## interstitial diffusion of C along the (101) twin boundary of MnP-type NiSi
RPBE results
remark: not checked against measurements; some host atoms leave their sites in the lowest form
energy of the defect at the boundary minus that of the same defect in bulk NiSi: -1.26 eV